## amorphous In-Ga-Zn-O (In:Ga:Zn = 3:2:1), metal atom (of those within 4 Å) whose 1s level changes most at interstitial H (charge +1)
LAK ΔSCF on r²SCAN geometries results
remark: not checked against measurements; a learned potential made the glass; some sites include a lasting rearrangement of the glass
1σ of the In 3d CLS (N = 4 sites with In as that atom): 0.27 eV

## amorphous In-Ga-Zn-O (In:Ga:Zn = 4:1:1), metal with a share of the trapped electrons at an O vacancy holding one H (charge -1; with two electrons trapped on metals)
LAK ΔSCF on r²SCAN geometries results
remark: not checked against measurements; a learned potential made the glass; most sites may ionize in a larger cell; some sites aren't minima in HSE06; some sites include a lasting rearrangement of the glass; most sites are probably less stable than at charge +1
1σ of the In 3d CLS (N = 13 sites with In as that atom): 0.24 eV

## amorphous In-Ga oxide (In:Ga = 2:1), metal with a share of the trapped electrons at an O vacancy holding one H (charge -1; with two electrons trapped on metals)
r²SCAN ΔSCF results
remark: not checked against measurements; a learned potential made the glass; some sites may ionize in a larger cell; most sites are probably less stable than at charge +1
1σ of the In 3d CLS (N = 5 sites with In as that atom): 0.21 eV

## amorphous In-Ga-Zn-O (In:Ga:Zn = 1:1:2), metal atom (of those within 4 Å) whose 1s level changes most at interstitial H (charge +1)
r²SCAN ΔSCF results
remark: not checked against measurements; a learned potential made the glass; some sites include a lasting rearrangement of the glass
1σ of the In 3d CLS (N = 4 sites with In as that atom): 0.11 eV
1σ of the Zn 2p CLS (N = 12 sites with Zn as that atom): 0.31 eV

## amorphous In-Ga-Zn-O (In:Ga:Zn = 3:1:2), metal with a share of the trapped electrons at interstitial H (charge -1; with two electrons trapped on metals)
HSE06 ΔSCF on r²SCAN geometries results
remark: not checked against measurements; a learned potential made the glass; most sites may ionize in a larger cell; some sites aren't minima in HSE06; some sites include a lasting rearrangement of the glass; most sites are probably less stable than at charge +1
1σ of the In 3d CLS (N = 28 sites with In as that atom): 0.35 eV

## amorphous In2O3, metal atom (of those within 4 Å) whose 1s level changes most at an O vacancy (charge +2)
HSE06 ΔSCF on r²SCAN geometries results
remark: not checked against measurements; a learned potential made the glass; some sites aren't minima in HSE06; some sites include a lasting rearrangement of the glass
1σ of the In 3d CLS (N = 16 sites with In as that atom): 0.27 eV

## amorphous In-Ga-Zn-O (In:Ga:Zn = 1:4:1), metal with a share of the trapped electrons at interstitial H (charge -1; with two electrons trapped on metals)
HSE06 ΔSCF on r²SCAN geometries results
remark: not checked against measurements; a learned potential made the glass; some sites may ionize in a larger cell; most sites include a lasting rearrangement of the glass; most sites are probably less stable than at charge +1
1σ of the In 3d CLS (N = 9 sites with In as that atom): 0.32 eV

## InGaZnO4 (amorphous, low density, 5.53 g/cm³), metal with a share of the trapped electrons at an O vacancy holding one H (charge -1; with two electrons trapped on metals)
r²SCAN ΔSCF results
remark: not checked against measurements; a learned potential made the glass; some sites may ionize in a larger cell; some sites aren't minima in HSE06; some sites include a lasting rearrangement of the glass; most sites are probably less stable than at charge +1
1σ of the In 3d CLS (N = 26 sites with In as that atom): 0.29 eV
1σ of the Zn 2p CLS (N = 10 sites with Zn as that atom): 0.42 eV

## amorphous In-Zn oxide (In:Zn = 1:3), metal with a share of the trapped electrons at interstitial H (charge -1; with two electrons trapped on metals)
LAK ΔSCF on r²SCAN geometries results
remark: not checked against measurements; a learned potential made the glass; most sites may ionize in a larger cell; some sites include a lasting rearrangement of the glass; most sites are probably less stable than at charge +1
1σ of the In 3d CLS (N = 14 sites with In as that atom): 0.20 eV
1σ of the Zn 2p CLS (N = 9 sites with Zn as that atom): 0.29 eV

## amorphous In-Zn mixed oxide with a molar In-to-Zn ratio of 5:1, metal with a share of the trapped electrons at interstitial H (charge -1; with two electrons trapped on metals)
r²SCAN ΔSCF results
remark: not checked against measurements; a learned potential made the glass; most sites may ionize in a larger cell; most sites include a lasting rearrangement of the glass; most sites are probably less stable than at charge +1
1σ of the In 3d CLS (N = 13 sites with In as that atom): 0.20 eV

## amorphous In-Zn oxide (In:Zn = 1:1), metal atom (of those within 4 Å) whose 1s level changes most at an O vacancy (charge +2)
HSE06 ΔSCF on r²SCAN geometries results
remark: not checked against measurements; a learned potential made the glass; some sites aren't minima in HSE06; some sites include a lasting rearrangement of the glass
1σ of the In 3d CLS (N = 7 sites with In as that atom): 0.32 eV

## amorphous In-Ga-Zn-O (In:Ga:Zn = 3:1:1), nearest metal to an H on metal at interstitial H (charge -1)
LAK ΔSCF on r²SCAN geometries results
remark: not checked against measurements; a learned potential made the glass; most sites include a lasting rearrangement of the glass; most sites probably have a lower form
1σ of the In 3d CLS (N = 10 sites with In as that atom): 0.20 eV